DFT results

We ran HISS on interstitial H near the interface of non-crystalline SiO2 on β-Ga2O3(010) (3.4 Å inside a-SiO2 from interface 1, coordinated by 1 O (q = +1) or 1 Si (q = -1)) (remark: one site in one model; its depth differs with its charge; the same calculation in HSE06 missed its lab check) and found that its (+1/-1) charge transition level above the VBM of β-Ga2O3 is 5.02 eV.